{"compound": "Ag2NiSn", "space_group": "Pm", "system": "+0.75% biaxial strain in the (001) plane", "method": "DFT-PBEsol", "lattice constant a [Å]": 5.232, "b-axis length [Å]": 4.479, "length of lattice vector c [Å]": 5.602, "density [g/cm3]": 9.947, "average nearest-neighbour interatomic distance [Å]": 2.685, "shortest Sn nearest-neighbour distance [Å]": 2.619}
{"compound": "MoSeTe", "space_group": "Pm", "method": "PBE+D3(BJ)", "lattice constant a [Å]": 6.089, "b-axis length [Å]": 3.363, "length of lattice vector c [Å]": 12.85, "density [g/cm3]": 7.645, "average nearest-neighbour interatomic distance [Å]": 2.618, "β angle of the conventional unit cell [°]": 92.58}
{"compound": "ordered In0.5Ga0.5AlO3", "space_group": "R3", "system": "+1.5% biaxial strain in the (0001) plane", "method": "DFT-PBEsol", "lattice constant a [Å]": 5.083, "length of lattice vector c [Å]": 13.43, "density [g/cm3]": 5.547, "average nearest-neighbour interatomic distance [Å]": 1.931, "shortest O nearest-neighbour distance [Å]": 1.884, "maximum first-shell bond length around oxygen [Å]": 2.141}
{"compound": "Li5NCl2", "space_group": "R-3m", "system": "-1.5% uniaxial strain along [1-100]", "method": "DFT-r2SCAN", "lattice constant a [Å]": 3.585, "length of lattice vector c [Å]": 28.63, "density [g/cm3]": 1.852, "average nearest-neighbour interatomic distance [Å]": 2.171, "shortest Cl nearest-neighbour distance [Å]": 2.494, "maximum first-shell bond length around chlorine [Å]": 2.563}
{"compound": "Sr2TiRuO6", "space_group": "P4/mmm", "system": "-2.25% biaxial strain in the (001) plane", "method": "DFT-PBEsol", "lattice constant a [Å]": 3.796, "length of lattice vector c [Å]": 7.951, "density [g/cm3]": 6.089, "average nearest-neighbour interatomic distance [Å]": 2.068, "shortest O nearest-neighbour distance [Å]": 1.898, "maximum first-shell bond length around oxygen [Å]": 2.014}
{"compound": "Hf2ZrPb3O9", "space_group": "P4/mmm", "system": "at 10 GPa", "method": "DFT (LDA)", "lattice constant a [Å]": 4.025, "length of lattice vector c [Å]": 12.08, "density [g/cm3]": 10.30, "average nearest-neighbour interatomic distance [Å]": 2.176, "shortest Zr nearest-neighbour distance [Å]": 2.013, "maximum first-shell bond length around zirconium [Å]": 2.030}
{"compound": "ordered Hf0.5Zr0.25Ti0.25N", "space_group": "Pmm2", "system": "-1% biaxial strain in the (001) plane", "method": "DFT-PBE", "lattice constant a [Å]": 3.153, "b-axis length [Å]": 4.448, "length of lattice vector c [Å]": 6.399, "density [g/cm3]": 10.22, "average nearest-neighbour interatomic distance [Å]": 2.212, "shortest N nearest-neighbour distance [Å]": 2.184}
{"compound": "Mg2SnSiN4", "space_group": "I-4", "method": "DFT-PBEsol", "lattice constant a [Å]": 4.711, "length of lattice vector c [Å]": 8.798, "density [g/cm3]": 4.277, "average nearest-neighbour interatomic distance [Å]": 1.885}
{"compound": "Cs3CoGe2O7", "space_group": "C2/c", "method": "PBE+U", "lattice constant a [Å]": 9.914, "b-axis length [Å]": 17.41, "length of lattice vector c [Å]": 7.944, "β angle of the conventional unit cell [°]": 127.3}
{"compound": "MoWTaP3", "space_group": "P3m1", "system": "+1.5% uniaxial strain along [0001]", "method": "DFT (LDA)", "lattice constant a [Å]": 3.197, "length of lattice vector c [Å]": 9.775, "density [g/cm3]": 10.63, "average nearest-neighbour interatomic distance [Å]": 2.450, "shortest W nearest-neighbour distance [Å]": 2.438, "maximum first-shell bond length around tungsten [Å]": 2.450}
{"compound": "GeSi5C5Sn", "space_group": "P3m1", "system": "+1% biaxial strain in the (0001) plane", "method": "DFT-PBE", "lattice constant a [Å]": 3.284, "length of lattice vector c [Å]": 16.68, "density [g/cm3]": 4.177, "average nearest-neighbour interatomic distance [Å]": 1.956, "shortest Ge nearest-neighbour distance [Å]": 2.300, "maximum first-shell bond length around germanium [Å]": 2.414}
{"compound": "ordered Na1.5Li1.5Sb", "space_group": "P3m1", "method": "DFT-PBE", "lattice constant a [Å]": 5.070, "length of lattice vector c [Å]": 8.965, "density [g/cm3]": 2.774, "average nearest-neighbour interatomic distance [Å]": 2.946}
{"compound": "Hf3SiO8", "space_group": "Immm", "method": "DFT-PBEsol", "lattice constant a [Å]": 6.168, "b-axis length [Å]": 6.552, "length of lattice vector c [Å]": 6.617, "density [g/cm3]": 8.589, "average nearest-neighbour interatomic distance [Å]": 1.906, "shortest Si nearest-neighbour distance [Å]": 1.803}
{"compound": "VCrO3", "space_group": "R3c", "method": "DFT-PBEsol", "lattice constant a [Å]": 4.818, "length of lattice vector c [Å]": 13.94, "density [g/cm3]": 5.367, "average nearest-neighbour interatomic distance [Å]": 1.937}
{"compound": "1T-TiSe2", "method": "PBE+D3(BJ)", "lattice constant a [Å]": 3.482, "length of lattice vector c [Å]": 5.856, "density [g/cm3]": 5.558, "average nearest-neighbour interatomic distance [Å]": 2.541, "shortest Ti nearest-neighbour distance [Å]": 2.541, "maximum first-shell bond length around titanium [Å]": 2.541, "expt.": "a = 3.541, c = 5.986 Å (CdI2 type), density 5.26 g/cm³ (hexagonal)"}
{"compound": "ordered GaP0.8As0.2", "space_group": "I-4m2", "method": "DFT-PBE", "lattice constant a [Å]": 3.929, "length of lattice vector c [Å]": 27.73, "density [g/cm3]": 4.245, "average nearest-neighbour interatomic distance [Å]": 2.399}
{"compound": "ScNaCs2Cl6", "space_group": "P4/mmm", "system": "at 8 GPa", "method": "DFT-r2SCAN", "lattice constant a [Å]": 6.942, "length of lattice vector c [Å]": 4.942, "density [g/cm3]": 3.809, "average nearest-neighbour interatomic distance [Å]": 2.626, "average distance from the Sc site to its 6 nearest neighbors [Å]": 2.411}
{"compound": "Cd4TeSeS2", "space_group": "Cm", "method": "DFT-r2SCAN", "lattice constant a [Å]": 15.96, "b-axis length [Å]": 4.337, "length of lattice vector c [Å]": 7.474, "density [g/cm3]": 5.232, "average nearest-neighbour interatomic distance [Å]": 2.604, "β angle of the conventional unit cell [°]": 117.9}
{"compound": "Cr3GeC", "space_group": "Cmcm", "method": "DFT-PBE", "lattice constant a [Å]": 2.860, "b-axis length [Å]": 10.37, "length of lattice vector c [Å]": 7.700}
{"compound": "Ga2AlAs3", "space_group": "P3m1", "method": "DFT-PBE", "lattice constant a [Å]": 4.063, "length of lattice vector c [Å]": 9.944, "density [g/cm3]": 4.569, "average nearest-neighbour interatomic distance [Å]": 2.485}
{"compound": "ordered Ge0.625Si0.375", "space_group": "Pmm2", "method": "DFT-r2SCAN", "lattice constant a [Å]": 3.944, "b-axis length [Å]": 7.892, "length of lattice vector c [Å]": 5.566, "density [g/cm3]": 4.289, "average nearest-neighbour interatomic distance [Å]": 2.405, "shortest Ge nearest-neighbour distance [Å]": 2.396}
{"compound": "MoW2GeSi5", "space_group": "Cm", "method": "DFT-r2SCAN", "lattice constant a [Å]": 7.871, "b-axis length [Å]": 4.567, "length of lattice vector c [Å]": 7.901, "density [g/cm3]": 9.122, "average nearest-neighbour interatomic distance [Å]": 2.588, "β angle of the conventional unit cell [°]": 119.8}
{"compound": "Fe2BiTiO6", "space_group": "R3", "system": "-1% biaxial strain in the (0001) plane", "method": "DFT-PBEsol", "lattice constant a [Å]": 5.217, "length of lattice vector c [Å]": 14.24, "density [g/cm3]": 6.894, "average nearest-neighbour interatomic distance [Å]": 1.977, "shortest Fe nearest-neighbour distance [Å]": 1.943, "maximum first-shell bond length around iron [Å]": 2.134}
{"compound": "NiV2Na3O6", "space_group": "P-1", "method": "PBE+U", "lattice constant a [Å]": 3.071, "b-axis length [Å]": 6.440, "length of lattice vector c [Å]": 7.055}